First-principles data

[HSE06 on r2SCAN geometries] ZnTe:Sb (F-43m, [Sb] = 1.1×10²¹ cm⁻³, 6.25% of the Te sublattice), non-SOC calculation, ordered array of charge-neutral dopants, undoped r2SCAN+rVV10 cell parameters (remark: this method missed its lab check; the mass is rough, as the band is strongly mixed): hole optical effective mass = 0.513 m0, ħω_p = 1.73 eV
[r2SCAN meta-GGA] Cd-doped Ge (Fd-3m, 6.8×10²⁰ cm⁻³, 1.56 at.% substitutional Cd), periodic charge-neutral doping, pristine r2SCAN lattice constants, SOC not included, using the L-valley conduction band edge (remark: the same calculation in HSE06 missed its lab check; the band is ill-defined at some k-points; the mass is rough, as the band is strongly mixed): hole optical effective mass = 0.336 m0, ħω_p = 2.37 eV